First-principles data

rVV10 gives TiMo₃S₄Se₂Te₂ [Cm] (remark: doubtful: the cell and its end members may not have kept one structure) an energy of mixing from Mo2S2SeTe and Ti2S2SeTe in the Pm structure of 28.96 meV/atom.